[B3LYP-D4/C-PCM] water-solvated TiF3-OSi(OH)3, starting structure, before any attack on the bond at the dash: distance between the central Ti and the leaving O = 1.760 Å